DFT results

loss of one F atom from adsorbed IrF₆ to the Ir(111) surface, leaving IrF₅* and F*, at an aluminum precoverage of 11.6 atoms per nm², 1.03 nm² surface supercell / RPBE//rev-vdW-DF2 (remark: the surface itself rearranges; the search may have missed a lower arrangement of the layer; no saddle was found on the path; it binds differently on the clean surface; further bonds break past the saddle) / energy of the proposed path's top less that on the clean surface, both relative to the gas -4.92 eV